DFT results

| Crystal | Symmetry | Theory | Griffith fracture toughness (RPA) [MPa √m] |
|---|---|---|---|
| zinc-blende MgSe | F-43m | derived from r2SCAN, and from the RPA on the lowest face (on RPBE's orbitals, with r2SCAN's relaxation) | 0.237 |
| delafossite YCuO2 | R-3m | derived from r2SCAN, and from the RPA on the lowest face (on RPBE's orbitals, with r2SCAN's relaxation) | 0.424 |
| Zn2HfO4 | C2/m | derived from r2SCAN, and from the RPA on the lowest face (on RPBE's orbitals, with r2SCAN's relaxation) | 0.38 |
| GaAlP2 | P-4m2 | derived from r2SCAN, and from the RPA on the lowest face (on RPBE's orbitals, with r2SCAN's relaxation) | 0.546 |
| ordered BeGe0.5Si0.5N2 | I-4 | derived from r2SCAN, and from the RPA on the lowest face (on RPBE's orbitals, with r2SCAN's relaxation) | 1.465 |
| LiBeP | P4/nmm | derived from r2SCAN, and from the RPA on the lowest face (on RPBE's orbitals, with r2SCAN's relaxation) | 0.342 |
| MgTiN2 | R-3m | derived from r2SCAN+rVV10, and from the RPA on the lowest face (on RPBE's orbitals, with r2SCAN+rVV10's relaxation) | 1.036 |
| Be2PN3 | Cmc21 | derived from r2SCAN, and from the RPA on the lowest face (on RPBE's orbitals, with r2SCAN's relaxation) | 1.266 |
| CaGaGeH | P3m1 | derived from r2SCAN, and from the RPA on the lowest face (on RPBE's orbitals, with r2SCAN's relaxation) | 0.391 |
| BaPo | Fm-3m | derived from r2SCAN, and from the RPA on the lowest face (on RPBE's orbitals, with r2SCAN's relaxation) | 0.171 |
| half-Heusler HfNiSn | F-43m | derived from r2SCAN, and from the RPA on the lowest face (on RPBE's orbitals, with r2SCAN's relaxation) | 0.965 |
| stishovite (SiO2) | P4_2/mnm | derived from r2SCAN, and from the RPA on the lowest face (on RPBE's orbitals, with r2SCAN's relaxation) | 1.223 |
| LuBi2O4I | P4/mmm | derived from r2SCAN, and from the RPA on the lowest face (on RPBE's orbitals, with r2SCAN's relaxation) | 0.292 |
| RbLaO2 | R-3m | derived from r2SCAN, and from the RPA on the lowest face (on RPBE's orbitals, with r2SCAN's relaxation) | 0.325 |